SnTe [R-3m], sheet, 3 layers / DFT-LDA / ionization energy: 4.26 eV